GaP, vacancy–Si defect pair (Vac_P–Si_Ga) / HSE06 (remark: Si_Ga–v_P can rearrange into a lower defect; v_P can rearrange into a lower defect) / binding energy (positive if they attract) (Fermi level at the valence band's top) -0.60 eV / binding energy (positive if they attract) (Fermi level at mid-gap) 0.31 eV / binding energy (positive if they attract) (between neutral defects) 1.62 eV
LaTaGe3 [P63/mmc], (10-11) surface, ending in Ge over La / r2SCAN / work function 3.7 eV
UCoGa [P-62m], (10-10) surface, Ga-terminated, with Co beneath and, on the other side, UCoGa-terminated, with Ga beneath / r2SCAN / mean surface energy 1.68 J/m² / mean tensile surface stress averaged over directions 1.1 N/m
Ba4Sn3O10 [I4/mmm], Cl dopant on an O site, crystallographic site 4e, x/a = 0, y/b = 0, z/c = 0.21 / HSE06 / transition level above valence band (+1/0) 3.11 eV / transition level below conduction band (+1/0) 0.01 eV
Pb0.745Ba0.255S [Fm-3m], random solid solution / HSE06 / theoretical band gap 1.9 eV
GdAgSi [P-62m], (10-10) surface, terminated by half a layer of GdAgSi, with Ag beneath / r2SCAN / tensile surface stress averaged over directions 0.3 N/m
YBiO3 [Pnma], electron self-trapping / r2SCAN / trapping energy 0.85 eV / level below conduction band 2.56 eV / distortion energy 1.71 eV / hopping barrier 0.56 eV
Al2Mo3O12 [Pbcn], Si on Al's site, in the growth that favours it most / r2SCAN with HSE06 band edges (remark: further charges may be stable) / formation energy with Fermi level at valence band top (charge +1) -1.73 eV / formation energy with Fermi level at valence band top (charge 0) 1.94 eV